{"formula": "MoMn2B4", "sg": "Immm", "xc": "r2SCAN", "elongation of the equilibrium shape": 1.08, "flatness of the equilibrium shape": 1.037, "share of the equilibrium shape on its main form of face [%]": 65, "mean surface energy of the equilibrium shape [J/m²]": 2.08, "formation energy of a 5 nm particle [eV per atom]": -0.301, "sphericity of the equilibrium shape": 0.91}
{"formula": "K₃TeCl", "sg": "P2₁/m", "xc": "HSE06", "calculated band gap [eV]": 2.3}
{"formula": "AsTeSe4", "sg": "C2/m", "xc": "r2SCAN+D3", "formation energy [eV per atom]": 0.0}
{"formula": "La₂Ni₂Au", "sg": "Cmmm", "xc": "r2SCAN", "volume [Å³ per atom]": 21}
{"formula": "Bi₃SbSe₆ (112̄0)", "sg": "R3m", "xc": "r2SCAN+rVV10", "surface energy [J/m²]": 0.6}
{"formula": "Li2BaSi", "sg": "Pmmn", "xc": "r2SCAN+rVV10", "calculated band gap [eV]": 0.0}
{"formula": "Ca4Sb3", "sg": "I-43d", "xc": "r2SCAN+rVV10", "shear modulus [GPa]": 21, "Young's modulus [GPa]": 55}
{"formula": "Th₃SiBi₂", "sg": "Fddd", "xc": "r2SCAN+rVV10", "net magnetic moment [μB per atom]": 0.0}
{"formula": "TaNb₅C₆", "sg": "C2/m", "case": "neutral V_C center, carbon-rich environment", "xc": "r2SCAN", "formation energy [eV]": 0.2}
{"formula": "PbSnTeSe", "sg": "R3m", "xc": "r2SCAN+rVV10", "calculated band gap [eV]": 0.3}
{"formula": "β-AgGaO₂", "case": "neutral V_O center", "xc": "HSE06", "change of the net moment by a vacancy [μB]": 0.00}
{"formula": "Rb₄CaBr₆", "sg": "R3̄c", "xc": "r2SCAN", "shear modulus [GPa]": 8, "Young's modulus [GPa]": 20}
{"formula": "Si₂SeS", "sg": "Pmc2₁", "xc": "r2SCAN+D4", "barrier to sliding [meV/Å²]": 6.23, "barrier to sliding, at the harder gap if there are two [meV/Å²]": 6.23}
{"formula": "TbWO₄Br", "sg": "P1̄", "xc": "r2SCAN", "shear modulus [GPa]": 23, "Young's modulus [GPa]": 58}
{"formula": "Zn₈In₇AlP₈S₈", "sg": "R3m", "xc": "B3LYP", "calculated band gap [eV]": 1.9}
{"formula": "half-Heusler MgCuBi", "sg": "F-43m", "xc": "PBEsol", "bulk modulus [GPa]": 65}